First-principles data

- Hf₂VRu (P4/mmm, No. 123): r2SCAN (remark: not the ground state) density 12.00 g/cm^3, mean distance to the closest neighbouring atom 2.828 angstrom, unit cell dimension a 3.282 angstrom, lattice parameter c 6.541 angstrom, ⟨d⟩ from the V site to its 14 NNs 3.039 angstrom
- Sr₃RuSe₆ (R-3c, No. 167): r2SCAN density 5.449 g/cm^3, mean distance to the closest neighbouring atom 2.681 angstrom, unit cell dimension a 12.17 angstrom, lattice parameter c 11.94 angstrom, average first-shell bond length around the Se site 2.524 angstrom
- PtPd2Ge4 (R-3m): r2SCAN density 9.464 g/cm^3, mean distance to the closest neighbouring atom 2.547 angstrom, unit cell dimension a 3.946 angstrom, lattice parameter c 27.26 angstrom, ⟨d⟩ from the Pd site to its 8 NNs 2.625 angstrom
- palladium diphosphide (PdP₂) (Pa-3, No. 205): r2SCAN density 5.923 g/cm^3, mean distance to the closest neighbouring atom 2.249 angstrom, unit cell dimension a 5.737 angstrom, ⟨d⟩ from the Pd site to its 6 NNs 2.411 angstrom [experiment: PdP2 (NiP2 type, C2/c): density = 5.631 g/cm³ (calculated from the unit cell)]
- ZrMoN₂ (P4/mmm, No. 123): PBEsol density 8.250 g/cm^3, mean distance to the closest neighbouring atom 2.209 angstrom, unit cell dimension a 3.123 angstrom, lattice parameter c 4.439 angstrom, ⟨d⟩ from the Zr site to its 6 NNs 2.212 angstrom
- Fr₄ZnP₂ (R-3m, No. 166): r2SCAN density 5.330 g/cm^3, mean distance to the closest neighbouring atom 3.054 angstrom, unit cell dimension a 6.294 angstrom, lattice parameter c 27.77 angstrom, ⟨d⟩ from the Zn site to its 2 NNs 2.202 angstrom
- Pb₅Zn₂Se₂Te₅ (R3m, No. 160): r2SCAN density 7.377 g/cm^3, mean distance to the closest neighbouring atom 2.916 angstrom, unit cell dimension a 4.372 angstrom, lattice parameter c 80.08 angstrom, ⟨d⟩ from the Zn site to its 6 NNs 3.026 angstrom
- KSc2Cl6 (P-31m): r2SCAN density 2.202 g/cm^3, mean distance to the closest neighbouring atom 2.608 angstrom, unit cell dimension a 6.462 angstrom, lattice parameter c 7.125 angstrom, ⟨d⟩ from the Cl site to its 2 NNs 2.544 angstrom
- LiZrPdAl (P4₂/mmc, No. 131): r2SCAN density 5.921 g/cm^3, mean distance to the closest neighbouring atom 2.771 angstrom
- Y2ScGaN4 (Cmmm): PBEsol density 5.711 g/cm^3, mean distance to the closest neighbouring atom 2.221 angstrom, unit cell dimension a 6.493 angstrom, b-axis lattice constant 9.559 angstrom, lattice parameter c 3.265 angstrom, ⟨d⟩ from the Ga site to its 6 NNs 2.347 angstrom
- PbZn₃S₄ (R3m, No. 160): r2SCAN density 4.888 g/cm^3, mean distance to the closest neighbouring atom 2.391 angstrom, unit cell dimension a 3.868 angstrom, lattice parameter c 41.81 angstrom, average first-shell bond length around the S site 2.351 angstrom
- SnPtS₄ (P-4m2, No. 115): r2SCAN density 5.548 g/cm^3, mean distance to the closest neighbouring atom 2.447 angstrom, unit cell dimension a 7.241 angstrom, lattice parameter c 10.09 angstrom, ⟨d⟩ from the Pt site to its 6 NNs 2.398 angstrom
- KSnP (P63mc): r2SCAN density 3.531 g/cm^3, mean distance to the closest neighbouring atom 2.831 angstrom, unit cell dimension a 4.007 angstrom, lattice parameter c 12.77 angstrom, ⟨d⟩ from the P site to its 3 NNs 2.635 angstrom
- LaLuAl₂O₆ (R32, No. 155): PBEsol density 7.416 g/cm^3, mean distance to the closest neighbouring atom 1.976 angstrom, unit cell dimension a 5.297 angstrom, lattice parameter c 12.82 angstrom, ⟨d⟩ from the Lu site to its 3 NNs 2.226 angstrom
- B₂Al₃InN₆ (P1, No. 1): PBEsol density 4.433 g/cm^3, mean distance to the closest neighbouring atom 1.703 angstrom, unit cell dimension a 5.120 angstrom, b-axis lattice constant 5.150 angstrom, lattice parameter c 5.193 angstrom, ⟨d⟩ from the B site to its 4 NNs 1.631 angstrom
- L10 iron palladium: PBEsol density 10.18 g/cm^3, mean distance to the closest neighbouring atom 2.647 angstrom, unit cell dimension a 2.671 angstrom, lattice parameter c 3.711 angstrom, d_min(Pd–any atom) 2.647 angstrom [experiment: a = 2.73, c = 3.73 Å (L1_0, small primitive tetragonal cell)]
- NbAg3Zn2 (P4/mmm): r2SCAN density 9.384 g/cm^3, mean distance to the closest neighbouring atom 2.776 angstrom, unit cell dimension a 2.830 angstrom, lattice parameter c 12.09 angstrom, ⟨d⟩ from the Ag site to its 12 NNs 2.838 angstrom
- Co₆BSnPb (P4/nmm, No. 129): PBEsol density 10.79 g/cm^3, mean distance to the closest neighbouring atom 2.106 angstrom, unit cell dimension a 5.315 angstrom, lattice parameter c 7.522 angstrom
- Ca6TaSO7 (F-43m): r2SCAN density 4.006 g/cm^3, mean distance to the closest neighbouring atom 2.218 angstrom, unit cell dimension a 9.787 angstrom, ⟨d⟩ from the Ta site to its 6 NNs 2.053 angstrom
- UCuGa (P-62m, No. 189): PBEsol density 11.98 g/cm^3, mean distance to the closest neighbouring atom 2.624 angstrom, unit cell dimension a 6.439 angstrom, lattice parameter c 4.299 angstrom, ⟨d⟩ from the Cu site to its 9 NNs 2.733 angstrom
- GeH2 (Pnma): PBEsol density 3.837 g/cm^3, mean distance to the closest neighbouring atom 1.693 angstrom, unit cell dimension a 4.588 angstrom, b-axis lattice constant 3.793 angstrom, lattice parameter c 7.426 angstrom, ⟨d⟩ from the Ge site to its 9 NNs 2.422 angstrom
- Zn₆IrPt (P4/mmm, No. 123): r2SCAN density 11.72 g/cm^3, mean distance to the closest neighbouring atom 2.619 angstrom, unit cell dimension a 3.704 angstrom, lattice parameter c 8.050 angstrom, ⟨d⟩ from the Zn site to its 12 NNs 2.696 angstrom
- Cu₂Mo₂O₇ (P-1, No. 2): PBEsol density 5.370 g/cm^3, mean distance to the closest neighbouring atom 1.809 angstrom, unit cell dimension a 6.039 angstrom, b-axis lattice constant 7.059 angstrom, average first-shell bond length around the Cu site 2.159 angstrom
- Pt₆In₈Si (R-3, No. 148): r2SCAN density 12.01 g/cm^3, mean distance to the closest neighbouring atom 2.651 angstrom, unit cell dimension a 7.737 angstrom, lattice parameter c 16.94 angstrom, average first-shell bond length around the In site 2.986 angstrom